First-principles data

- diamond cubic Si [Fd-3m], Au on Si's site next to interstitial Cr, charge 0, spin 3/2, about C3v symmetry, nucleus: Cr with 9 Si at 2.51 to 2.75 Å and 1 Au at 2.61 Å, part of the defect and with the most spin: HSE06 hybrid DFT (remark: not checked against measurements; may be spin-contaminated; sensitive to the k-mesh) eQV_zz/h at the ⁵³Cr nucleus 6.85 MHz, η$_{Q}$ 0.00
- wurtzite gallium nitride, chromium at the gallium position, charge -1, spin 2, about C3v symmetry, nucleus: Cr with 4 N at 2.02 to 2.10 Å, part of the defect and with the most spin: HSE06 hybrid DFT (remark: not checked against measurements) eQV_zz/h at the ⁵³Cr nucleus -47.1 MHz, η$_{Q}$ 0.00
- wurtzite aluminum nitride, chromium at the aluminum position, charge 0, spin 3/2, about Cs symmetry, nucleus: Cr with 4 N at 1.95 to 1.98 Å, part of the defect and with the most spin: HSE06 hybrid DFT (remark: not checked against measurements) eQV_zz/h at the ⁵³Cr nucleus -28.3 MHz, η$_{Q}$ 0.67